With transition-state theory on ωB97M-V//r2SCAN+rVV10, we obtain for the reaction Hf(NMe2)4 → HfC8H24N4(H)* (in which the surface's O-H bond parts, with what it took from the surface in brackets; Hf(NMe2)4 = tetrakis(dimethylamido)hafnium) at a full inhibitor layer of HCOOH (bound by HCOOH + OH* → CHO2* + H2O; 6.7 per nm²), less one molecule per cell, on a-HfO2 slab with 6.7 surface OH per nm² (1.19 nm² surface unit cell, gas-phase pressure of 10 Pa) (remark: not checked against measurements; an unconfirmed saddle; one patch of a glass that a learned potential made; the product can fall back, so it assumes a further step that takes 1 s; with estimated vibrations) a log10 of the site-normalized net reaction rate in s⁻¹ at 150 °C, with competing channels neglected of -10.1, a log10 of the site-normalized net reaction rate in s⁻¹ at 250 °C, with competing channels neglected of -12.1 and a log10 of the site-normalized net reaction rate in s⁻¹ at 350 °C, with competing channels neglected of -13.5. With rev-vdW-DF2//r2SCAN+rVV10, we obtain for the reaction Mo(NtBu)2(NMe2)2 → Mo(NtBu)(NMe2)2* + NtBu* (Mo(NtBu)2(NMe2)2 = bis(tert-butylimido)bis(dimethylamido)molybdenum) at a full inhibitor layer of aniline (bound by aniline → C6H6N* + ½ H2; 2.7 per nm²) on bare (110) face of tungsten (cell footprint 1.48 nm²) (remark: not checked against measurements; from a constrained structure, not a true saddle) a transition-state level, with the zero of energy at the separated reactants of 4.24 eV, a transition-state energy relative to the adsorbed state of 5.15 eV and a transition-state destabilization by the inhibitor (positive if raised), inhibited minus uninhibited surface at their respective best sites of 8.69 eV. Calculations on the reaction O-H* + Hf(MeCp)2Me(OMe) → O-Hf(MeCp)2(OMe)* + CH4 (Hf(MeCp)2Me(OMe) = methoxo(methyl)bis(methylcyclopentadienyl)hafnium) on dried amorphous SiO2 with 1.4 × 10¹⁴ free OH/cm² and strained, exposed surface Si (1.45 nm² surface unit cell, gas-phase pressure of 10 Pa) with transition-state theory on ωB97M-V//r2SCAN+rVV10 (remark: r2SCAN+rVV10 missed its lab check on sticking probabilities; one patch of a glass that a learned potential made; the slab has a lower form; with estimated vibrations) yield a log10 of the site-normalized net reaction rate in s⁻¹ at 150 °C, with competing channels neglected of -10.2, a log10 of the site-normalized net reaction rate in s⁻¹ at 250 °C, with competing channels neglected of -5.8, a log10 of the site-normalized net reaction rate in s⁻¹ at 350 °C, with competing channels neglected of -3.0 and a log10 of the site-normalized net reaction rate in s⁻¹ at 450 °C, with competing channels neglected of -3.0. Calculations on the reaction [C5H7O2]* + Zr(NMe2)4 → NMe2* + [C5H7O2]Zr(NMe2)3* (Zr(NMe2)4 = tetrakis(dimethylamido)zirconium) at a full inhibitor layer of acetylacetone (enol) (bound by Hacac → C5H7O2* + ½ H2; 3.4 per nm²), less one molecule per cell, on bare TiN(100) (1.78 nm² cell, gas at 10 Pa) with transition-state theory on r2SCAN+rVV10 (remark: not checked against measurements; from a constrained structure, not a true saddle; other bonds change too; the top may be a constrained point on the way into the layer; with estimated vibrations) yield a log k_b (base 10, backward reaction, s⁻¹) at 250 °C of -0.5. With transition-state theory on r2SCAN+rVV10, we obtain for HfCl4 adsorbed on a full inhibitor layer of CF3C2H4SH (bound by CF3C2H4SH → C3H4SF3* + ½ H2; 5.7 per nm²), less one molecule per cell, on bare (0001) face of ruthenium (1.57 nm² surface unit cell, gas-phase pressure of 10 Pa) (remark: not checked against measurements; the reference layer relaxed to a lower form; with estimated vibrations) a common logarithm of the fraction of sites occupied by the intact molecule at equilibrium at 250 °C, disregarding reactions of -9.3.